DFT results

1. Hg<sub>3</sub>S<sub>8</sub>Zn<sub>5</sub> in P3m1, +1% biaxial strain in the (0001) plane: PBE energy relative to the unstrained cell 1.268 meV/atom, mean in-plane stress, positive in tension 1.032 GPa
2. AlGa<sub>2</sub>P<sub>3</sub> in I-4m2, +1% biaxial strain in the (110) plane: GFN1-xTB (tight binding) energy relative to the unstrained cell 1.407 meV/atom, mean in-plane stress, positive in tension 1.013 GPa